DFT results

According to harmonic transition-state theory on optB88-vdW//rev-vdW-DF2, the reaction CuI* + H* → Cu* + HI* on Al-terminated θ-CuAl2(001) (remark: the same calculation in rev-vdW-DF2 missed its lab check on barriers; a lower path, on which other bonds change too, may exist; only an estimate, as no saddle converged) has a log₁₀(k$_{1}$/s⁻¹), forward step, per site with θ = 1 for each adsorbed reactant, T = 200 °C of -6.8, a log₁₀(k$_{1}$/s⁻¹), forward step, per site with θ = 1 for each adsorbed reactant, T = 300 °C of -3.3 and a log₁₀(k$_{1}$/s⁻¹), forward step, per site with θ = 1 for each adsorbed reactant, T = 400 °C of -0.9. At the harmonic transition-state theory on rev-vdW-DF2 level, the surface reaction NH$_{2}$(a) → NH(a) + H(a) on Mo(110) at a pre-existing NH coverage of 12.5 nm⁻² (periodic surface cell of 1.12 square nanometres) (remark: this method missed its lab check on clean surfaces' barriers; the barrier may be too high, as the path starts above the reactants' lowest state) shows a 200 °C forward rate constant, log10(k/s⁻¹) of 3.7, a 300 °C forward rate constant, log10(k/s⁻¹) of 5.4 and a 400 °C forward rate constant, log10(k/s⁻¹) of 6.6.